{"formula": "amorphous HfO2 with 6.7 OH/nm²", "case": "reaction MoO2Cl2 → MoO2Cl* + Cl* at a full inhibitor layer of acetylacetone (enol) (bound by Hacac + OH* → C5H7O2* + H2O; 3.3 per nm²), less one molecule per cell,, 1.19 nm² cell", "xc": "HSE06-D3(BJ)//r2SCAN+rVV10", "remark": "not checked against measurements; from a constrained structure, not a true saddle; one patch of a glass that a learned potential made; the top may be a constrained point on the way into the layer", "transition-state energy referenced to the reactants at infinite separation [eV]": -0.02, "TS energy on the inhibited surface relative to that on the uninhibited surface, each at its best site [eV]": 1.82}
{"formula": "β-Si3N4(0001) functionalized with Si-H (6.0 nm⁻²) and NH (6.0 nm⁻²)", "case": "reaction Si-H* + RuO4 → Si-(RuO4·H)*, 1.50 nm² cell", "xc": "HSE06-D3(BJ)//r2SCAN+rVV10", "remark": "r2SCAN+rVV10 missed its lab check on barriers", "transition-state energy referenced to the reactants at infinite separation [eV]": -0.26}
{"formula": "Ru (0001), bare", "case": "reaction HfCl4 → HfCl3* + Cl* at a full inhibitor layer of 3-hexyne (bound by hexyne → C6H9* + ½ H2; 3.2 per nm²), less one molecule per cell,, 1.57 nm² cell", "xc": "rev-vdW-DF2//r2SCAN+rVV10", "remark": "not checked against measurements; the top may be a constrained point on the way into the layer", "transition-state energy referenced to the reactants at infinite separation [eV]": -0.01, "TS energy on the inhibited surface relative to that on the uninhibited surface, each at its best site [eV]": 2.32}
{"formula": "amorphous SiO2 with 4.1 OH/nm²", "case": "reaction O-H* + HfCl4 → O-HfCl3* + HCl at a full inhibitor layer of butyl(dimethylamino)dimethylsilane (bound by SiMe2(nBu)(NMe2) + H* → SiC6H15* + C2H7N; 2.1 per nm²), less one molecule per cell,, 1.45 nm² cell", "xc": "ωB97M-V//r2SCAN+rVV10", "remark": "not checked against measurements; one patch of a glass that a learned potential made; the slab has a lower form", "transition-state energy referenced to the reactants at infinite separation [eV]": -0.32, "surface reaction barrier starting from the adsorbed state [eV]": 0.70, "TS energy on the inhibited surface relative to that on the uninhibited surface, each at its best site [eV]": 0.40, "E(adsorbed products) − E(separated reactants) [eV]": -0.75, "reaction energy from the separated reactants to the separated products [eV]": -0.42}
{"formula": "Mo (110), bare", "case": "reaction Mo(MeCp)(CO)2(NO) → Mo(MeCp)(CO)2* + NO* (Mo(MeCp)(CO)2(NO) = dicarbonyl(methylcyclopentadienyl)(nitrosyl)molybdenum), 1.12 nm² cell", "xc": "RPBE//r2SCAN+rVV10", "remark": "r2SCAN+rVV10 missed its lab check on barriers", "transition-state energy referenced to the reactants at infinite separation [eV]": -1.97}
{"formula": "bare Cu(111)", "case": "reaction Hf(NMe2)4 → C8H23HfN4* + H* (by C-H scission; Hf(NMe2)4 = tetrakis(dimethylamido)hafnium) at a full inhibitor layer of 1-hexyne (bound by BuCCH → C6H9* + ½ H2; 6.1 per nm²), 1.48 nm² cell", "xc": "optB88-vdW//r2SCAN+rVV10", "remark": "not checked against measurements; a surface atom is drawn up, over an unknown barrier; from a constrained structure, not a true saddle", "transition-state energy referenced to the reactants at infinite separation [eV]": 4.02, "surface reaction barrier starting from the adsorbed state [eV]": 4.66}
{"formula": "W (110), bare", "case": "reaction MoCl5 → MoCl4* + Cl* at a full inhibitor layer of bis(dimethylamino)dimethylsilane (bound by SiMe2(NMe2)2 → SiC4H12N* + C2H6N*; 1.3 per nm²), 1.48 nm² cell", "xc": "r2SCAN+rVV10", "remark": "not checked against measurements; an unconfirmed saddle; the inhibitors move aside, over an unknown barrier", "transition-state energy referenced to the reactants at infinite separation [eV]": -4.11, "TS energy on the inhibited surface relative to that on the uninhibited surface, each at its best site [eV]": 2.65}
{"formula": "bare a-Al2O3", "case": "reaction Ru(EtCp)2 → Ru(EtCp)* + EtCp* (Ru(EtCp)2 = bis(ethylcyclopentadienyl)ruthenium), 1.11 nm² cell", "xc": "HSE06-D3(BJ)//r2SCAN+rVV10", "remark": "r2SCAN+rVV10 missed its lab check on barriers; one patch of a glass that a learned potential made; the saddle covers only part of the step", "transition-state energy referenced to the reactants at infinite separation [eV]": 0.52}